DFT results

Crystal; Symmetry; Case; Theory; Remark; Result
ZnO(10-10) (wurtzite, P6_3mc, bare surface); -; ligand transfer O* + TiF4 → O-TiF3* + F*, which hands F to a top Zn atom (originally bonded to 3 O), cell area 1.34 nm²; rev-vdW-DF2//r2SCAN+rVV10; "not checked against measurements; a higher saddle may lie on the way; includes a rearrangement of the surface; the ligand ends on another atom; the saddle may be that of another motion"; reverse barrier 0.83 eV
GeAsSe; Pnna; interstitial Pd; r2SCAN+rVV10 with HSE06 band edges; a lower state may be missing; "zero phonon line (electron capture at charge +1) 1.53 eV; relaxation energy (electron capture at charge +1) 0.29 eV; mean phonon energy (electron capture at charge +1) 11 meV; classical barrier to nonradiative capture (electron capture at charge +1) 1.30 eV; emission width at 300 K (electron capture at charge +1) 0.29 eV"
InP; F-43m; (100) cleavage, stepped cut, 5.91 × 5.91 Å cell; DFT-r2SCAN; "not checked against measurements; the clean faces are a reconstruction, which may need heat to form; may depend on the slab's thickness"; relaxed work of separation (both faces together, for the lowest structure found in r2SCAN) 1.924 J/m²
bare Ru(0001); -; "band of the C-H stretch of CH3 bonded to N (the 3rd highest in wavenumber of 4 such; 3 modes per cell) at the reacting site after the step Ti(NMe2)4 → Ti(NMe2)3* + NMe2*, 1.0 nm² cell"; DFT-PBEsol; the product may have lower forms; mean length of the stretching bonds 1.123 Å
ZrSiO4; I41/amd; vacancy of Si, charge 0, spin 1, about C1 symmetry, nucleus: Zr with 8 O at 1.97 to 2.37 Å, 4.27 Å from the atom with the most spin; DD-PBE0 on HSE06 geometries; "a lower, rearranged state exists; the state is in doubt; the isotropic part is numerically unsure by about 3 MHz; the isotropic part lacks core polarization"; isotropic ⁹¹Zr hyperfine coupling a -3.46 MHz
Ge(100)-(2×1) slab, one OH plus one H per dimer, every OH on the same row side, after Cl substitution of 1.6 OH per square nanometre; -; cell area 1.28 nm²; HSE06//r2SCAN+rVV10; r2SCAN+rVV10 missed its lab check on level shifts; shift of the vacuum level from the unmodified surface (against the potential deep in the slab) 0.59 eV
fluorinated monoclinic HfO2(-111), with 18.3 F per nm², after adding 6.1 HF per nm²; -; one impact of a neutral 25 eV Ar atom, normal incidence, impact parameters 1.12 Å to H (2.2 Å deep) and 0.58 Å to O (2.9 Å deep), slab at 0 K, depth measured from the topmost host atom, positive inward; r2SCAN molecular dynamics; "the total energy wasn't well conserved; one trajectory, not a mean"; "kinetic energy of the slab (at 307.7 fs) 8.23 eV; kinetic energy of the slab (at 348.2 fs) 7.12 eV"
OH-terminated amorphous InGaZnO4 (6.9 OH nm⁻²); -; gain peak (mostly the symmetric C-H stretch of CH2 bonded to C and Zn) in the infrared difference spectrum (after less before, reacting groups only, field normal to the surface, 20 cm-1 line width) of the step O-H* + ZnEt2 → O-ZnEt* + C2H6, simulation cell of 1.2 nm²; r2SCAN+rVV10; "not checked against measurements; one small patch, and a learned potential made the glass; noisy force constants; the product may have lower forms"; infrared intensity gained (per cell, as that of one line of the same height) 11 km/mol
a-In–Ga–Zn–O with cation ratio In:Ga:Zn = 1:3:6; -; "O atom (bonded to 5 Zn; to 4 Zn without the defect; 3.09 Å from the defect) at an O vacancy with one H 2.5 Å away (charge -1; as H on metal; the missing O was bonded to 1 Ga and 2 Zn; the metals nearest to the vacant site are Zn at 1.3 Å, Ga at 1.7 Å, Ga at 2.8 Å, Zn at 2.9 Å and Zn at 3.4 Å)"; LAK on r2SCAN geometries; "such values missed their lab check; a learned potential made the glass; metals trap two of the electrons, and in HSE06 such forms are almost never as stable as charge +1"; quadrupole coupling C_Q of ¹⁷O -1.15 MHz
wurtzite GaN; P63mc; Fe on Ga's site next to interstitial Li, charge 0, spin 2, about Cs symmetry, nucleus: Ga with 4 N at 1.92 to 1.95 Å, 3.01 Å from the atom with the most spin; r2SCAN on HSE06 geometries; -; "quadrupole coupling eQVzz/h of ⁶⁹Ga -6.43 MHz; net spin on the atom (in its Voronoi cell) 0.009 electrons"
reaction Ni(CH3CH(CH2)CH3)Cl* + H* → NiCl* + CH3CH(CH3)CH3* on Al-terminated NiAl(100); -; -; RPBE//rev-vdW-DF2; -; activation barrier from the separately adsorbed reactants 0.73 eV
rhombohedral BaTiO3; R3m; Er on Ba's site; DFT-r2SCAN; this charge state isn't settled; "distance from the Er atom to its nearest neighbour, O (charge 0) 2.25 Å; displacement of the Er atom from the lattice site (charge 0) 0.58 Å"
Nb-doped Cu(100) (one substitutional dopant, site 3.6 Å below the surface); -; -; BEEF-vdW on rescaled rev-vdW-DF2 geometries; the same calculation in rev-vdW-DF2 missed its lab check on pure metals; "substitution energy (Nb taken from solid Nb, Cu returned to solid Cu) 1.23 eV; segregation energy (from the like site 5.4 Å deep, negative if this site is favored) 0.09 eV"
cleavage by HF2⁻ of the Si–N bond of Si(SiH3)2(NH2)–NHSiH3, a silicon-rich silicon nitride cluster, in aqueous medium; -; extra explicit waters: 3, etchant: 1 M, mechanism: associative; LC-ωPBE-D3(BJ)/SMD//B3LYP-D4; "this method missed its lab check; the change with temperature is unreliable; probably overstates the barrier, as another protonated group would leave first; ωB97M-V's Si-N barriers are far below those from measured etch rates"; log10 of the Eyring rate per bond in s⁻¹ (80 °C, 1 mol/L of etchant) 3.9
hydroxylated (-111) surface of monoclinic ZrO2 with 4.5 bridging OH groups per nm²; -; "Cl atom (in BCl2; bonded to B, and to Zr of the surface; one of 2 alike) of the adsorbed product of the step O-H* + BCl3 → O-BCl2* + HCl, 0.75 nm⁻² coverage"; PBEsol ΔSCF on r2SCAN+rVV10 geometries; "its lab check passed, but had no case like this; the product may have lower forms"; core-level Cl 2p3/2 binding energy (from the vacuum level of the adsorbate-free surface, calibrated to one measured line) 203.70 eV
hydroxylated α-cristobalite SiO2(101) (single silanols, 4.9 OH/nm²); -; "reaction O-Si(SiCl3)Cl2* + iPrOH → O-Si(SiCl3)Cl(OiPr)* + HCl (co-reactant's ligand exchange; following O-H* + Si2Cl6 → O-Si(SiCl3)Cl2* + HCl; the grafted Si is bonded to one O of the surface; SiCl3 = trichlorosilyl), simulation cell of area 1.63 nm²"; transition-state theory on rev-vdW-DF2//r2SCAN+rVV10; "r2SCAN+rVV10 missed its lab check on barriers; a higher saddle may lie on the way"; "log10 of the rate constant of crossing the barrier in s⁻¹ (from the adsorbed state, 300 °C) 6.7; log10 of the rate constant of crossing the barrier in s⁻¹ (from the adsorbed state, 400 °C) 7.4"
post-reactive complex for PtCl2(CO)2 + Al(C2H5)3 → Pt(C2H5)Cl(CO)2 + Al(C2H5)2Cl (ligand exchange, gas phase); -; in the singlet electronic state; ωB97X-D3(BJ); -; "Al-Cl distance (bond that the reaction forms) 2.19 Å; Al-Cl Mayer bond order (bond that the reaction forms) 0.88"
clean (110) surface of tungsten; -; "band of the bend of CH bonded to two C and two W (mixed with the C-C stretch of CH bonded to two C and W; one mode per cell) at the reacting site after the step aniline → NHPh* + H* (aniline dissociates at a bond to H), simulation cell of 1.1 nm²"; rev-vdW-DF2; "such values missed their lab check in r2SCAN+rVV10; the product may have lower forms"; harmonic wavenumber 825 cm-1
SiH2I2/Si0.5Ge0.5(100) with OH bonded to the dimer Si and H bonded to the dimer Ge, alternating from side to side along the row; -; molecular adsorbate, areal density 0.82 nm⁻²; r2SCAN+rVV10; "one random arrangement of the alloy; at best metastable, as a reacted form is lower in r2SCAN+rVV10"; "deformation energy of the surface 0.06 eV; deformation energy of the adsorbate 0.03 eV; interaction energy of the deformed adsorbate and surface -0.64 eV; nonlocal dispersion term of the adsorption energy -0.29 eV; zero-point energy change on adsorption 0.01 eV; highest harmonic wavenumber of the adsorbate 2293 cm-1"
V_O near the HfO2/GaAs(001) interface (Ga-terminated GaAs); -; 3.5 Å into the amorphous HfO2 from interface 2, the lower cation-terminated (001) face of GaAs against HfO2, at a site bonded to 2 Hf; HISS; "one site in one model; one charge is only metastable; the same calculation in HSE06 missed its lab check"; transition level above valence band of GaAs (+1/0) 2.19 eV
Cu diffusion along the coincidence interface of Ru(0001) with N-terminated wurtzite AlN(000-1); -; 4:3 coincidence cell, rotation angle 30°, AlN strained by 0.5% and 0.5%; DFT-PBEsol; "the same calculation in r2SCAN missed its lab check; an idealized interface"; "energy of the substitutional Cu above the most stable state of Cu there 0.00 eV; energy of the pair of substitutional Cu and a vacancy on Ru sites above the most stable state of Cu there 0.96 eV"
charge-compensated Al/Y co-doped polar orthorhombic HfO2 (Pca2_1) with Al on 3.12% and Y on 3.12% of cation sites and vacancies on 1.56% of O sites; -; fully relaxed Hf30AlYO63 supercell, one special quasi-random structure; r2SCAN+rVV10; -; "volume per cation site 33.31 Å³; mean polar displacement of the anions from their fluorite sites 0.256 Å"
a-In–Ga–Zn–O with cation ratio In:Ga:Zn = 4:2:3; -; "O atom (bonded to 1 In, 1 Ga and 1 Zn; 3.02 Å from the defect) at interstitial H (charge -1; as H on metal; nearest metals Zn at 1.6 Å, In at 2.0 Å, Zn at 2.7 Å, Zn at 2.8 Å and Zn at 3.1 Å)"; DFT-r2SCAN; "not checked against measurements; a learned potential made the glass; usually not the lowest form at this charge; includes a lasting rearrangement of the glass; without the cell's charged background, about 0.2 eV higher per unit of positive charge; with the core hole its sign may differ"; "initial-state O 1s binding-energy shift (relative to its element's mean in the defect-free film) -0.37 eV; initial-state O 1s binding-energy shift (relative to the same atom without the defect) -0.13 eV"
CF2 on an otherwise clean Ag(111) surface; -; molecular adsorbate, areal density 0.87 nm⁻²; vdW-DF2; the same calculation in r2SCAN+rVV10 missed its lab check; adsorption energy (negative if bound) -0.55 eV